DFT results

CaRh3B2 (space group P6/mmm), r2SCAN structure; DFT-PBEsol; average Fermi velocity: 6.34 ×10⁵ m/s
decomposition of surface-bound COH to surface-bound CO and hydrogen adatom on W(110); r²SCAN+rVV10//rev-vdW-DF2 (remark: not checked against measurements); reaction energy E_rxn, non-interacting separate adsorbates: -0.82 eV
SiHBr3 on the Si-terminated (10-12) surface of NbSi2; RPBE//rev-vdW-DF2 (remark: the same calculation in rev-vdW-DF2 missed its lab check; some starts fell apart, so it may be short-lived); adsorption energy E_ads (negative = bound): 0.35 eV; E_form (ref. HBr(g), SiH4(g), H2(g)): -1.71 eV
rutile TiO2 with 2 Al_Ti and 1 V_O per 8-f.u. cell, lowest arrangement found, (100) film clamped to the lattice of RuO2, space group Cm, the ideal rutile cell's axes, single domain at 0 K and fixed strain; DFT (LDA) (remark: the same calculation in r2SCAN+rVV10 missed its lab check; functionals give different space groups; the cell is polar, so this may be a frozen ferroelectric's response; undoped rutile TiO2 comes out much too soft); out-of-plane dielectric constant between fields of ±1 MV/cm: 33.0; out-of-plane induced polarization at 1 MV/cm (stiffer sense): 2.78 μC/cm2; volumetric energy storage density (ESD) at 1 MV/cm across the film thickness in the stiffer bias polarity: 1.38 J/cm³
wurtzite AlN with In on 33.3% of the cation sites, stress-free, one quasi-random Al32In16N48 cell; DFT (LDA) (remark: not checked against measurements); lattice parameter a: 3.219 Å; c lattice parameter: 5.196 Å
gas-phase insertion reaction of SiH2 with SiHCl3 giving SiH3SiCl3; ωB97X-D3(BJ); Hirshfeld charge on the less positive Si at the reaction site in the product: 0.22 e; Hirshfeld charge on the more positive Si at the reaction site in the product: 0.26 e
an adlayer of SiH3 on Ru(10-15), 1.35 nm² cell; r²SCAN+rVV10//rev-vdW-DF2 (remark: at best metastable in rev-vdW-DF2); mean reaction energy per adsorbate for forming the adlayer from SiH4(g) and H2(g), at 0.7 nm⁻²: -2.77 eV; mean reaction energy per adsorbate for forming the adlayer from SiH4(g) and H2(g), at 5.2 nm⁻²: -2.58 eV; mean reaction energy per adsorbate for forming the adlayer from SiH4(g) and H2(g), at 5.9 nm⁻²: -2.55 eV
Si(110), with one H on each top Si atom, etch step (*Si)(*SiH)2Si(OH) + H2O(g) + H2O(g) → (*Si)(*SiH)Si(OH)2 + *SiH2 + H2O(g) (H2O breaking the Si-Si chain bond, with a second H2O as the proton's relay), 1.25 nm² cell; rev-vdW-DF2//r²SCAN+rVV10 (remark: not checked against measurements); pre-reaction coadsorption energy of the two molecules (negative values indicate binding): -0.80 eV; overall reaction energy (isolated reactants to isolated products): 0.21 eV; reaction energy from separated reactants to adsorbed products: 0.01 eV; E_des of the gaseous product: 0.19 eV
gas-phase ion-pair formation e⁻ + Si(iBu)F3 → SiF3⁻ + iBu⁺ (rearranged) + e⁻; B2GP-PLYP-D3(BJ)//ωB97X-D3(BJ) (remark: not checked against measurements); thermochemical threshold E_th(0 K): 8.30 eV
Si-O scission by HF with HOAc (aqueous, SiO2 modeled as the cluster SiF3-OSi(OH)3), 3 additional explicit water molecules, 1 M preassociated etchant, associative pathway; B3LYP-D4/C-PCM (remark: this method missed its lab check); Gibbs free energy increase at 25 °C between the two points that define the ωB97M-V barrier: 10.6 kJ mol⁻¹
baddeleyite-type hafnium oxide, Ir_i center, spin state with total moment 1 μB for defect charge +4 and 0 μB for defect charge +3; HSE06 + one-dimensional multiphonon theory (remark: an unsure charge correction; the host also self-traps holes; the repulsion is overstated; such values missed their lab check badly, and real capture can be far faster); σ_p (direct multiphonon, 300 K, q = +3): 5e-22 cm²; σ_p (direct multiphonon, 150 K, q = +3): 4e-24 cm²; σ_p (direct multiphonon, 450 K, q = +3): 4.5e-21 cm²; C_p (300 K, direct multiphonon capture, defect charge q = +3 before capture): 3.3e-15 cm³/s; thermal activation energy of σ_p near 300 K, hole capture by the defect in charge state +3: 0.15 eV
amorphous In-Ga-Zn oxide (In:Ga:Zn = 4:2:3), O atom (neighbours Ga at 1.87 Å (which has 4 O), In at 2.13 Å (4 O), In at 2.28 Å (6 O), In at 2.40 Å (6 O); H at 2.15 Å; 2.15 Å from the defect) at an O vacancy holding one H (charge -1; as H on metal; the missing O was bonded to 2 In and 2 Ga; nearest metals In at 1.5 Å, Zn at 1.7 Å, In at 2.3 Å, Ga at 2.8 Å and Ga at 3.7 Å); DFT-r2SCAN (remark: not checked against measurements; a learned potential made the glass; metals trap two of the electrons, and in HSE06 such forms are almost never as stable as charge +1; without the cell's charged background, about 0.2 eV higher per unit of positive charge; with the core hole its sign may differ); initial-state O 1s binding energy relative to the average for oxygen in the defect-free film: -0.04 eV; initial-state O 1s core-level binding energy shift relative to the same atom in the defect-free structure: -0.41 eV
gaseous TiCl(NMe2), name: chloro(dimethylamido)titanium; ωB97M-V without VV10//ωB97X-D3(BJ) (remark: not checked against measurements); static electronic polarizability (α_xx + α_yy + α_zz)/3: 14.4 Å^3
TiCl4 adsorbed on Si0.5Ge0.5(100)-(2×1), with one H on each dimer atom, coverage 0.82 per nm², intact; RPBE-D3//r²SCAN+rVV10 (remark: not checked against measurements; one random arrangement of the alloy); adsorption energy (negative if bound): -0.45 eV
amorphous mixed oxide of indium, gallium and zinc in the atomic proportions 1:1:4, Zn atom (bonded to 5 O at 1.95 to 2.22 Å), defect-free, melt-quenched sample 2; LAK on r²SCAN geometries (remark: such values missed their lab check; a learned potential made the glass); ⁶⁷Zn quadrupolar coupling constant C_Q: -11.6 MHz
Zn/O co-substituted wurtzite Al0.67Sc0.33N (2.08% of cation sites Zn, 2.08% of anion sites O), fully relaxed, single Al31Sc16ZnN47O SQS; DFT-r2SCAN (remark: the same calculation in r2SCAN+rVV10 missed its lab check); k_t²: 22.3 %